Calculated properties

r2SCAN run on In substituting for Al at the (211) twin boundary in θ-CuAl2, one solute atom per 0.74 nm² (remark: not checked against measurements) finished: impurity segregation energy at the most favourable site with respect to a substitutional lattice site in bulk CuAl2 (negative = exothermic) = -0.20 eV